DFT results

According to DFT-r2SCAN, Ta3TiLiN5(112) [Cmcm] has a work function of 3.3 eV. At the r²SCAN0 level, CrY8Sr3F32 [Pm] (remark: the magnetic order is undecided) shows a magnetic moment of 0.1 μB/atom. At the DFT-r2SCAN level, the (111) surface of Ba2PbO2(SO4) [Cmc21] shows a surface energy of 0.4 J/m2. At the r²SCAN+U+rVV10 level, Ti16GdGe15O47N [P1] shows a density of 4.28 g/cm³ and an energy above competing phases of 139 meV/atom.